Task: estimate the RPBE result for ScAl3 in No. 221 (L1₂ structure, superimposed hydrostatic pressure of 8 GPa, [111] tension, other stresses relaxed, stress and strain relative to the pressurized cell).
Answer: true stress in tension at 15% strain 19.7 GPa, true stress in tension at 17.5% strain 20.6 GPa, true stress in tension at 20% strain 21.2 GPa, true stress in tension at 22.5% strain 21.6 GPa, true stress in tension at 25% strain 21.9 GPa and true stress in tension at 27.5% strain 22.2 GPa

Q: What does PBEsol give for an ordered alloy with W on 1 of 16 Cu sites in Cu in Fm-3m (neutral Cu15W cell of symmetry Im-3m, in tension along [110], other stresses relaxed)?
A: The true stress in tension at 8.1% strain is 4.75 GPa, the true stress in tension at 8.8% strain is 4.44 GPa and the true stress in tension at 10% strain is 3.52 GPa.